{"formula": "MnPbLi4O6", "sg": "C2, #5", "xc": "r2SCAN+SOC", "orbital moments (spins along [0.30 0.06 1], Mn) [μB]": -0.014, "orbital moments (spins along [0.56 1 −0.20], Mn) [μB]": -0.014}